r²SCAN predicts that an ultrathin sheet of Ga₄TeSeS₂ (under an in-plane biaxial strain of +4%) (remark: doubtful) has a directional harmonic mean hole mass ⟨1/mh*⟩⁻¹ of 1.498 m_e.

PET-OMAD-S (machine-learned potential) predicts that cubic lanthanum aluminate (uniaxially strained by +2% along [110], zero transverse strain) (remark: without LO-TO splitting) has a highest optical phonon frequency at Γ of 647 cm⁻¹.